DFT results

At the RPBE//r2SCAN+rVV10 level, the reaction SiMe2(tBu)(NMe2) → SiMe2(tBu)* + NMe2* (SiMe2(tBu)(NMe2) = (tert-butyl)(dimethylamino)dimethylsilane) on W (110), bare (1.13 nm² supercell) (remark: not checked against measurements) shows a reaction energy from the separated reactants to the adsorbed products of 0.14 eV.
According to rev-vdW-DF2//r2SCAN+rVV10, the reaction MoO2Cl2 → MoO2Cl* + Cl* at a full inhibitor layer of butanethiol (bound by BuSH → C4H9S* + ½ H2; 6.5 per nm²) on bare NiAl(110) surface (0.92 nm² supercell) (remark: not checked against measurements; a product has no bond to the surface, and might desorb; includes a rearrangement of the surface; the inhibitors move aside, over an unknown barrier) has a reaction energy from the separated reactants to the adsorbed products of -0.76 eV.
According to optB88-vdW//r2SCAN+rVV10, the reaction [C4H9S]* + AlHMe2 → Me* + [C4H9S]AlHMe (AlHMe2 = hydridodimethylaluminium) at a full inhibitor layer of butanethiol (bound by BuSH → C4H9S* + ½ H2; 6.1 per nm²) on Cu (111), bare (1.48 nm² supercell) (remark: not checked against measurements) has an overall reaction energy, separated reactants to separated products of 1.08 eV.
At the r2SCAN+rVV10 level, the reaction Ru(acac)2(CO)2 → Ru(acac)(CO)2* + acac* (Ru(acac)2(CO)2 = bis(acetylacetonato)dicarbonylruthenium) on OH-terminated wz-CoO(0001), 5.7 bridge-bonded OH per nm², a model for cobalt's native oxide (1.40 nm² supercell) (remark: not checked against measurements) shows an energy change from isolated reactants to adsorbed products, surface annealed of -1.55 eV.
At the ωB97M-V//r2SCAN+rVV10 level, the reaction Ru(cymene)(chd·H)* + H2 → RuH(cymene)* + chd·H2 on β-Si3N4(0001) with 6.0 OH and 6.0 NH per nm², carrying the product of O-H* + Ru(cymene)(chd) → O-Ru(cymene)(chd·H)* (1.50 nm² cell) (remark: not checked against measurements; the slab has a lower form) shows a reaction energy from the separated reactants to the adsorbed products of -0.41 eV, an overall reaction energy, separated reactants to separated products of 0.12 eV, an annealed-surface reaction energy, separated reactants to separated products of 0.01 eV and an energy cost of desorbing the volatile by-product of 0.53 eV.
According to r2SCAN+rVV10, the reaction [C6H5FN]* + MoCl5 → Cl* + [C6H5FN]MoCl4 at a full inhibitor layer of FC6H4NH2 (bound by FC6H4NH2 + OH* → C6H5NF* + H2O; 3.6 per nm²) on amorphous Al2O3 surface with an OH density of 7.2 nm⁻² (1.11 nm² supercell) (remark: not checked against measurements; in the adsorbed product the ligand only bridges to the surface; one patch of a glass that a learned potential made; the slab has a lower form) has a reaction energy from the separated reactants to the adsorbed products of 0.31 eV.
At the optB88-vdW//r2SCAN+rVV10 level, the reaction Ru(EtCp)* + H2 → RuH(EtCp)* + H* (with that H on an atom that held the fragment) on Cu2O(100) with 5.6 bridging OH per nm² (a model of copper's native oxide), carrying the product of O-H* + Ru(EtCp)(NC4H4) → O-Ru(EtCp)* + pyrrole (1.43 nm² supercell) (remark: not checked against measurements; the precursor's own reaction is doubtful) shows a reaction energy from the separated reactants to the adsorbed products of 0.60 eV.
At the optB88-vdW//r2SCAN+rVV10 level, the reaction HfCl4 → HfCl4* (between the inhibitors) at a full inhibitor layer of 3-hexyne (bound by hexyne → C6H9* + ½ H2; 3.2 per nm²), less one molecule per cell, on bare cubic TaN(100), distorted (1.54 nm² supercell) (remark: not checked against measurements; its electronic state is in doubt; the ideal slab's distortion is peculiar to this cell) shows a reaction energy from the separated reactants to the adsorbed products of -3.01 eV.